Simulation summary

* PbPtCl6 in F-43m: r2SCAN meta-GGA V/N 26.4 A^3/atom
* Cu2SiS3 in Cmc21: HSEsol net magnetization 0.00 μ_B/atom
* Rb2K2AuSb in P-6m2: r2SCAN+rVV10 D_calc 4.19 g cm⁻³, ΔE vs. competing phases 53 meV/atom, cohesion energy 2.10 eV atom⁻¹
* Li2Cr2Si2O11 in P1, compare: mixture: DFT (PBE) bandgap (GGA-PBE) 2.53 eV